formula & symmetry & theory & E_f [eV/atom] \\
\hline
Na3LiP4O12 & C2 & DFT-r2SCAN & -2.40 \\
Mg3Cr2O9 & Cmcm & DFT-r2SCAN & -2.35 \\
ordered Mg0.2Zn0.8Al2O4 & R3m & DFT-r2SCAN & -2.93 \\
Cs2SH2Se & P4/m & r2SCAN+rVV10 & -0.93 \\
Nb2In2C & P-3m1 & DFT-r2SCAN & -0.31 \\
Yb3Al2Si3O12 & Ia-3d & DFT-r2SCAN & -3.23 \\
ZnLaCsTe3 & Cmcm & r2SCAN+rVV10 & -1.35 \\
B4As3P & P63mc & r2SCAN+rVV10 & -0.19 \\